According to r²SCAN, Ta2B (R3m) (on the lattice of Zr2B) has an electronic density of states near the Fermi level (within about 0.2 eV) of 0.851 states/eV per atom, a Drude plasma energy ħω_p averaged over directions of 3.000 eV, a basal-plane Drude plasma energy ħω_p of 3.370 eV, a bare c-axis plasma frequency ωp,c of 2.068 eV, a direction-averaged ρλ of 14.42 10⁻¹⁶ Ω m² and a basal-plane ρλ of 11.75 10⁻¹⁶ Ω m².